Simulation summary

Fe3Ni3SbAs2 in No. 189; r2SCAN meta-GGA (remark: not the ground state; doubtful: the cell and its end members may not have kept one structure); ΔH_mix relative to FeNiAs (P-62m) and FeNiSb (P-62m): 6.043 meV per atom